Calculated properties

DFT-PBEsol run on M'-type lutetium orthotantalate finished: harmonic mean of the directional hole effective masses = 1.902 m0
DFT-PBEsol run on Sc2YAl2N5 (R-3m) finished: harmonic mean of the directional hole effective masses = 0.434 m0
PBE+D3 run on Al4B3P7 (Cm, monoclinic) finished: harmonic mean of the directional hole effective masses = 0.353 m0
DFT (LDA) run on Ga5CuS8 (P-42m, tetragonal) finished: harmonic mean of the directional hole effective masses = 1.244 m0
DFT-PBEsol run on Zn3HgS4 (P3m1, trigonal), +1.5% biaxial strain in the (0001) plane, other dimensions held finished: harmonic mean of the directional hole effective masses = 0.340 m0
DFT (LDA) run on Sb2Te3, sheet, +4% uniaxial strain in its plane, at right angles to a shortest lattice vector finished: harmonic mean of the directional hole effective masses = 0.302 m0, strain energy per atom = 2.496 meV atom⁻¹, uniaxial membrane stress (negative in compression) = 0.493 N/m
DFT-PBEsol run on Ca3GeSe4 (Pmmm, orthorhombic) (remark: doubtful) finished: harmonic mean of the directional hole effective masses = 0.473 m0
GFN1-xTB (tight binding) run on alpha-trisilicon tetranitride, +1% uniaxial strain along [1-100] (remark: doubtful) finished: harmonic mean of the directional hole effective masses = 2.374 m0
DFT-PBE run on quartz (silicon dioxide) (P3121, trigonal) (remark: doubtful) finished: harmonic mean of the directional hole effective masses = 3.464 m0
DFT-PBE run on HfNF (F-43m, cubic) (remark: doubtful) finished: harmonic mean of the directional hole effective masses = 1.318 m0
DFT-PBEsol run on elpasolite Cs2KInF6 (Fm-3m), +4.5% shear strain between [110] and [001] (remark: doubtful) finished: harmonic mean of the directional hole effective masses = 2.354 m0
PBEsol+D3(BJ) run on Zn2Cl3Br (P-6m2, hexagonal) (remark: doubtful) finished: harmonic mean of the directional hole effective masses = 2.202 m0